{"compound": "BP", "space_group": "F-43m", "system": "antiphase boundary on (112), cell with two inequivalent boundaries, repeated every 30 Å", "method": "r²SCAN", "remark": "not checked against measurements; an upper limit for either boundary, as the two edges lie on different ones", "calculated bandgap narrowing [eV]": 0.566}